Compound & Case & Method & Harmonic average of the effective mass of holes over crystal directions [mₑ] \\
\hline
Ge$_2$SSe & free-standing 2D crystal & LDA & 0.126 \\